Calculated properties

| Crystal | Symmetry | Theory | Result |
|---|---|---|---|
| CsBe2AcF8 | R-3 | r²SCAN | magnitude of the Be quadrupole coupling constant 0.520 MHz; highest nuclear quadrupole resonance frequency of beryllium 0.260 MHz; principal EFG component Vzz at the Ac site -1.18 ×10²¹ V/m²; EFG asymmetry (Ac) 0.00 |
| LaMg₂InSn intermetallic | Cmcm | r²SCAN | magnitude of the Mg quadrupole coupling constant 1.94 MHz; highest nuclear quadrupole resonance frequency of magnesium 0.568 MHz; principal EFG component Vzz at the In site 10.6 ×10²¹ V/m²; EFG asymmetry (In) 0.63; magnitude of the In quadrupole coupling constant 197 MHz; highest nuclear quadrupole resonance frequency of indium 31.7 MHz |